Calculated properties

[Cr(NO₃)(OH)(H₂O)₄]⁺ in aqueous solution, octahedral, quartet, ligand bound by 1 O; ligand, in any protonation state: nitrate; B3LYP-D4/C-PCM with no outer waters (remark: a structure keeps a stray imaginary mode); r(Cr–O_lig) 2.010 Å; Cr–O(hydroxide) bond distance 1.856 Å; r_min(Cr–O_water) 2.030 Å; greatest chromium–oxygen bond length to an aqua ligand 2.066 Å